Simulation summary

[DD-RSH-CAM with spin-orbit coupling] tetragonal CdS4SiSn (I-4): computed excess of the least direct gap over the band gap by DD-RSH-CAM = 0.15 eV
[DD-RSH-CAM with spin-orbit coupling] orthorhombic BaGa2Se4 (Cccm): computed excess of the least direct gap over the band gap by DD-RSH-CAM = 0.24 eV